Task: estimate the DFT-r2SCAN result for Mo_Ta (site 1 of 2) in 6R-TaS2 (1 in 8) (remark: doubtful: it includes the strain energy of another functional's geometry).
Answer: ΔE_sub 1.52 eV

Q: What does PET-OMat-S (machine-learned potential) give for Ag substituting for Ru in RuFeRhGa (space group F-43m) (1 in 8)?
A: The ΔE_sub is 0.83 eV.

Q: What does DFT (LDA) give for As substituting for Au in delta-AuSn (space group P63/mmc) (1 in 16) (remark: doubtful: it includes the strain energy of another functional's geometry)?
A: The ΔE_sub is 0.81 eV.

Q: What does rev-vdW-DF2 give for Mg substituting for Pd (site 2 of 3) in vysotskite (PdS) (space group P42/m) (1 in 16) (remark: doubtful: it includes the strain energy of another functional's geometry)?
A: The ΔE_sub is -1.50 eV.